Compound, Symmetry, Theory, Average distance from the Pt site to its 6 nearest neighbors [Å]
MnPtO4, #12, r²SCAN+D3(BJ), 2.020
PtMoO4, #13, r2SCAN, 2.089
HfPtSe2Te2, C2/m, rev-vdW-DF2, 2.686